First-principles data

Calculations on Fe13Ge3 (Pm-3m) with DFT (r2SCAN) yield a one-dimensional r.m.s. amplitude of vibration of iron atoms at 298 K of 0.084 Å and a one-dimensional r.m.s. amplitude of vibration of germanium atoms at 298 K of 0.095 Å.

Calculations on ZnFe(CO3)2 (P-1) with r2SCAN+U yield a one-dimensional r.m.s. amplitude of vibration of zinc atoms at 298 K of 0.084 Å, a one-dimensional r.m.s. amplitude of vibration of iron atoms at 298 K of 0.078 Å, a one-dimensional r.m.s. amplitude of vibration of carbon atoms at 298 K of 0.076 Å and a one-dimensional r.m.s. amplitude of vibration of oxygen atoms at 298 K of 0.088 Å.

Calculations on Sr3Mn2TiO9 (P-3m1) with r2SCAN+U yield a one-dimensional r.m.s. amplitude of vibration of strontium atoms at 298 K of 0.072 Å, a one-dimensional r.m.s. amplitude of vibration of manganese atoms at 298 K of 0.049 Å, a one-dimensional r.m.s. amplitude of vibration of titanium atoms at 298 K of 0.057 Å and a one-dimensional r.m.s. amplitude of vibration of oxygen atoms at 298 K of 0.081 Å.

With DFT (r2SCAN), we obtain for NaGaCr2O8 (C2/m) a one-dimensional r.m.s. amplitude of vibration of sodium atoms at 298 K of 0.141 Å, a one-dimensional r.m.s. amplitude of vibration of gallium atoms at 298 K of 0.090 Å, a one-dimensional r.m.s. amplitude of vibration of chromium atoms at 298 K of 0.088 Å and a one-dimensional r.m.s. amplitude of vibration of oxygen atoms at 298 K of 0.118 Å.